hexagonal Mg4PtPdGe2 [#187] was studied in DFT-PBEsol, where its formation energy per atom equals -0.5 eV atom⁻¹.
Within DFT-PBEsol, Si substituting for In in CsCl-type RhIn [Pm-3m] (3.7% Si) is found to have a density of electronic states g(E) within roughly 0.4 eV on either side of the Fermi level of 0.522 states/eV per atom.
tetragonal ordered Zn0.2Cd0.8S [#82] was studied in DFT-PBEsol, where its formation energy per atom equals -0.7 eV atom⁻¹.
Within r²SCAN+rVV10, BaNi4Au8 [I4/mmm] is found to have a density of electronic states g(E) within roughly 0.4 eV on either side of the Fermi level of 0.751 states/eV per atom.
Within DFT (LDA), rhombohedral Ag3Al (11-20) [#166] (thickness t = 7.2 Å) is found to have a density of electronic states g(E) within roughly 0.2 eV on either side of the Fermi level of 0.268 states/eV per atom.
Within optB86b-vdW, a bismuth-on-antimony substitution in double perovskite Ba2ScSbO6 (on 1 of 4 sublattice sites) (remark: doubtful: it includes the strain energy of another functional's geometry) is found to have a substitutional energy of 2.8 eV.
Within rVV10, tetragonal NbNiSi2 [#129] is found to have a density of electronic states g(E) within roughly 0.4 eV on either side of the Fermi level of 0.577 states/eV per atom, a spin polarization near the Fermi level of -4.02 % and a maximum spin magnetic moment on a single atom of 0.180 μB.
Within HSE12s, tetragonal YZrCo2 (1 1 0) [#123] (thickness t = 6.8 Å) (remark: doubtful) is found to have a maximum spin magnetic moment on a single atom of 1.822 μB.
CrRh7 [Fm-3m] was studied in DFT-PBEsol, where its density of electronic states g(E) within roughly 0.4 eV on either side of the Fermi level equals 1.146 states/eV per atom, its spin polarization near the Fermi level equals 15.33 % and its maximum spin magnetic moment on a single atom equals 2.172 μB.
Neutral interstitial silicon in hexagonal La2RhSi3 [#191] (supercell size: 24 atoms, reference: pure elements) was studied in DFT-PBEsol, where its E_f equals 1.3 eV.
Sn substituting for Si in VSi2 [I4/mmm] (1 in 18) was studied in DFT (r2SCAN), where its substitutional energy equals 2.1 eV.
Within DFT-PBEsol, the (100) surface of RhPt8Al2 [C2/m] (13.3 Å film) is found to have a density of electronic states g(E) within roughly 0.2 eV on either side of the Fermi level of 1.017 states/eV per atom.
triclinic SnGe2C3Si2 [#1] was studied in DFT (r2SCAN), where its formation energy per atom equals 0.4 eV atom⁻¹.
Within DFT-PBEsol, tetragonal Fe4Co3PtNi2 [#99] is found to have a theoretical energy gap of 0.0 eV.
Within DFT-PBEsol, an iodine-on-tellurium substitution (2-fold site) in monoclinic Al5Sb3Te3 [#6] (on 1 of 9 sublattice sites) is found to have a substitutional energy of 0.2 eV.
A (110) film of MgTaPt2 (about 12 Å thick, with Zn for the outermost Mg) was studied in HISS, where its density of electronic states g(E) within roughly 0.2 eV on either side of the Fermi level equals 0.463 states/eV per atom.
orthorhombic MgCdZnSe3 (0 1 0) [#44] (thickness t = 6.2 Å) was studied in SCAN+rVV10, where its electron affinity equals 3.7 eV.
tetragonal TaRhZn2 [#99] was studied in DFT-PBEsol, where its density of electronic states g(E) within roughly 0.4 eV on either side of the Fermi level equals 0.468 states/eV per atom.
Within hybrid DFT (HSE06), hexagonal MgGa2 (0001) [#194] (thickness t = 3.4 Å) is found to have a theoretical energy gap of 0.0 eV.
Within DD-r²SCANH, a neutral rubidium antisite on the lanthanum site in monoclinic Rb2LaBiSe4 [#10] (32 atoms/cell) is found to have a theoretical gap between the highest occupied and lowest unoccupied levels of 0.000 eV and a maximum spin magnetic moment on a single atom of 0.169 μB.
The (110) surface of Cu2ZnGeS2Se2 [Pmn21] (10.0 Å film) was studied in DFT (LDA), where its electron affinity equals 4.2 eV.
rhombohedral MgHf2C [#160] was studied in HISS, where its density of electronic states g(E) within roughly 0.2 eV on either side of the Fermi level equals 0.416 states/eV per atom and its Fermi velocity averaged over the Fermi surface equals 5.151 10⁵ m/s.
Within hybrid DFT (HSE06), Ga substituting for Ge (site 1 of 3) in Sr2PdNi3Ge4 [C222] (1 in 12) is found to have a substitutional energy of 0.1 eV.
Within DFT (r2SCAN), a thin (11-20)-oriented layer of CaLaPd4Ga2 (~9 Å thick, outermost Ca replaced by Mg) is found to have an electron work function of 3.8 eV.